Calculated properties

| Compound | Symmetry | Functional | Result |
|---|---|---|---|
| monoclinic Ba8RhIn2 | C2/m, #12 | r2SCAN meta-GGA | volume magnetization μ_0M 0.056 T; spin polarization at the Fermi level -13 % |
| orthorhombic Hf6MoIr5 | Cmmm, #65 | r2SCAN meta-GGA | orbital-resolved DOS at E_F for Hf 5d (eV⁻¹ per Hf atom) 0.40; orbital-resolved DOS at E_F for Mo 4d (eV⁻¹ per Mo atom) 0.19; orbital-resolved DOS at E_F for Ir 5d (eV⁻¹ per Ir atom) 0.50 |